optB88-vdW//rev-vdW-DF2 run on niobium trialuminide (NbAl3) (space group I4/mmm), (213) slab, outer planes as cut: Al/Al/Al/Nb at depths of 0.0/0.4/0.7/1.1 Å, axes: 3.8 × 3.8 × 8.6 Å (remark: not checked against measurements) finished: vacuum work function = 4.40 eV
RPBE run on a single Pd adatom at an A step (with a square microfacet) of Pd(111) (remark: the same calculation in r2SCAN+rVV10 missed its lab check on metal adatoms; the slab's magnetism may be an artefact) finished: adsorption energy at the step foot, relative to the free atom (negative = bound) = -2.845 eV
r²SCAN+rVV10 run on amorphous Al2O3 with 7.2 OH per nm², reaction Mo(CO)6 → Mo(CO)5* + CO at a full inhibitor layer of benzenethiol (bound by PhSH + OH* → C6H5S* + H2O; 2.7 per nm²), less one molecule per cell,, 1.11 nm² cell (remark: not checked against measurements; one patch of a glass that a learned potential made; the slab has a lower form) finished: TS energy relative to separated reactants = 0.81 eV, E_a from the adsorbed state = 1.52 eV, reaction energy to the adsorbed products, relative to the separated reactants = 0.46 eV, reaction energy from the separated reactants to the separated products = 0.54 eV
HSE06 run on fluorine-on-oxygen substitutional defect in InGaZnO4 (amorphous, 3 K/ps cooling), at an O site originally bonded to Ga at 1.85 Å, Zn at 1.97 Å, Zn at 2.14 Å, In at 2.21 Å (remark: a learned potential made the glass; not checked against measurements; one site in one model; includes a lasting rearrangement of the glass) finished: transition level (+1/-1) below E_c = -0.84 eV
r2SCAN run on W (space group Im-3m), free-standing 0.6 nm diameter [110] nanowire, 8 atoms per repeat (remark: magnetic here, unlike the bulk, perhaps spuriously) finished: Fermi-level DOS per atom = 0.989 states/(eV atom)
r2SCAN run on fluorite-type cobalt disilicide (space group Fm-3m), missing Co atom neighboring a Ru-on-Co substitution, in the lowest form on its migration path (remark: a rival form or path lies close; not checked against measurements) finished: trace of the relaxation volume tensor = 1.7 Å³
r²SCAN+rVV10 run on unsupported (001) nanosheet comprising 6 cationic layers of m-ZrO2 (P21/c), with 2 × (O replaced by 2 F) on each face per 27 Å² cell (remark: not checked against measurements; the k-mesh can miss a band edge) finished: depth of the bulk conduction band minimum below the mean vacuum level of the two faces = 5.18 eV
r2SCAN run on a-In2O3, O atom (bonded to 4 In; 3.30 Å from the defect) at an O vacancy holding one H (charge -1; as H on metal; the missing O was bonded to 3 In; nearest metals In at 1.8 Å, In at 1.9 Å, In at 2.2 Å, In at 3.5 Å and In at 3.5 Å) (remark: such values missed their lab check; a learned potential made the glass; it may ionize in a larger cell; metals trap two of the electrons, and in HSE06 such forms are almost never as stable as charge +1) finished: C_Q (e²qQ/h) of ¹⁷O = 2.50 MHz, quadrupolar asymmetry parameter η_Q = 0.66
r²SCAN+rVV10 run on La–Gd co-doped polar o-phase Hf0.5Zr0.5O2 (Pca2_1) with La on 3.12% and Gd on 3.12% of cation sites, compensated by vacancies on 1.56% of O sites, stress-free, one quasi-random Hf15Zr15LaGdO63 cell finished: orientationally averaged static dielectric constant, clamped cell = 23.4, static dielectric constant along the long a axis at fixed strain = 20.6, ε_22^S (static) = 24.4, clamped static relative permittivity along the polar axis c = 25.2
PBE0-D3(BJ)//ωB97X-D3(BJ) run on gas-phase dissociative electron attachment e⁻ + SbH2Et → SbHEt⁻ + H (remark: not checked against measurements) finished: thermochemical threshold at 0 K = 1.64 eV
HSE06 on r²SCAN geometries run on amorphous In-Ga-Zn oxide (In:Ga:Zn = 5:1:6), Zn atom (bonded to 4 O; 2.46 Å from the defect) at interstitial H (charge -1; as a hydroxyl; nearest metals Zn at 2.1 Å, In at 2.4 Å, Zn at 2.5 Å, Zn at 2.6 Å and Zn at 2.9 Å) (remark: such values missed their lab check; a learned potential made the glass; the structure isn't a minimum in HSE06; it may ionize in a larger cell; metals trap two of the electrons, and in HSE06 such forms are almost never as stable as charge +1; includes a lasting rearrangement of the glass) finished: QCC C_Q for Zn-67 = 15.8 MHz
HSE06 on r²SCAN+rVV10 geometries run on substrate-free HfO2 film with a thickness of 8 cation layers, cut parallel to the (001) plane of the polar Pca21 crystal, polar axis c, with 2 × (O replaced by 2 F) on each face per 26 Å² cell, faces named by its polarization as cut (remark: not checked against measurements) finished: bulk energy of the parent phase with respect to monoclinic P21/c bulk = 72.4 meV per cation
r2SCAN run on tantalum (Ta) (space group Im-3m), freestanding 0.23 nm (110) film, 1 atomic layer, 300 K, current along [1-1-1] (remark: not checked against measurements) finished: ballistic conductance per unit width for a Fermi level shift of -0.2 eV = 7.00 G₀/nm, ballistic conductance per unit width for a Fermi level shift of -0.1 eV = 6.89 G₀/nm, ballistic conductance per unit width for a Fermi level shift of +0.1 eV = 7.12 G₀/nm, ballistic conductance per unit width for a Fermi level shift of +0.2 eV = 7.43 G₀/nm
TASK on r²SCAN geometries run on 4H-SiC (P63mc) with Ga on 2.78% of the C sites (1.3×10²¹ cm⁻³), periodic array of neutral dopants, site beside 4 Si (hexagonal), at the undoped r2SCAN lattice, site symmetry 3m, no spin-orbit coupling (remark: not checked against measurements; another form is close in energy, and other methods may prefer it; the valence band edge is ill-defined) finished: calculated mean energy of the second-lowest majority-spin impurity band in the gap (above the valence band edge) = 0.77 eV, calculated bottom of the second-lowest majority-spin impurity band in the gap (above the valence band edge) = 0.62 eV, calculated top of the second-lowest majority-spin impurity band in the gap (above the valence band edge) = 1.37 eV, filling of the second-lowest majority-spin impurity band in the gap = 99 %, share on Ga of the second-lowest majority-spin impurity band in the gap = 30 %, fraction of the second-lowest majority-spin in-gap impurity band localized on the neighbors of Ga = 24 %
r²SCAN+rVV10 with HSE06 band edges run on arsenic triselenide (As2Se3) (space group C2/m), W-on-As substitution, on the 4i site with 6 Se neighbours at a mean 2.68 Å (remark: this method missed its lab check on levels) finished: 0–0 transition energy for electron capture starting from charge state +3 = 0.67 eV
BEEF-vdW on rescaled rev-vdW-DF2 geometries run on single Si-for-Ti substitution 1.3 Å under the terminating Al plane of Al3Ti(110), Si relaxes off the site (remark: the same calculation in rev-vdW-DF2 missed its lab check on pure metals) finished: E_f(Si_Ti) with respect to solid Si and Ti = 2.37 eV, E_seg (vs. equivalent site 4.0 Å deep, negative when this site is preferred) = 0.21 eV